DFT results

formula  symmetry  case  theory  remark  isotropic ²⁹Si hyperfine coupling a [MHz]  axial ²⁹Si hyperfine coupling b (A∥ = a + 2b) [MHz]
diamond cubic Si  Fd-3m  Fe(i)–Al(Si) complex, charge 0, spin 3/2, about Cs symmetry, nucleus: Si with 3 Si at 2.35 to 2.36 Å, 1 Al at 2.49 Å and 1 Fe at 2.68 Å, 2.68 Å from the atom with the most spin  PBEsol on HSE06 geometries  the isotropic part lacks core polarization  -11.7  -2.98